Computed values

Crystal, Space group, System, Method, Remark, E_vac − EF [eV], experiment
Rh3Si2, "P-3m1, no. 164", "(0001) facet, 10.1 Å film", DFT (PBEsol), -, 4.64, -
hcp Li, P63/mmc, "(0001) surface, 7.6 Å film", rSCAN, -, 3.45, "Li (bcc, Im-3m): work function = 2.93 eV (298 K)"
WMo2Si6, "C222, no. 21", "(001) facet, 19.6 Å film", DFT-LDA, -, 4.45, -
Hf3ZrN4, "Imm2, no. 44", "(100) facet, 7.9 Å film", r2SCAN meta-GGA, -, 4.09, -
TaNbSe3, "P21/m, no. 11", "(010) facet, 6.9 Å film", RPBE, -, 4.67, -
CoNiSi, "Pnma, no. 62", "(010) facet, 5.5 Å film", DFT (PBEsol), -, 5.01, -
VMoCo2Si2, "Pmn21, no. 31", "(100) facet, 7.1 Å film", DFT-LDA, -, 4.97, -
δ-AuSn, P63/mmc, "(11-20) surface, 8.7 Å film", DFT (PBEsol), -, 4.47, -
PtNiSi2, "Pmc21, no. 26", "(010) facet, 5.9 Å film", DFT (PBE), -, 4.74, -
iron rhodium, -, "(110) slab, about 10 Å thick, with In for the outermost Fe", DFT (PBEsol), -, 4.42, -
NiPt, -, "(100) slab, about 9 Å thick ({111} on the underlying cubic axes)", BLYP, -, 4.93, -
ZrPI, -, "Te substituting for I in a sheet, 25% Te", DFT (PBEsol), doubtful, 6.25, -